DFT results

crystal  symmetry  system  method  workfunction [eV]
IrCo3Ni  R3m  (11-20) surface, slab thickness = 5.1 Å  DFT-LDA  4.60